DFT results

NiSiSe (Pca21); DFT-r2SCAN; ε_∞ (r2SCAN): 23.85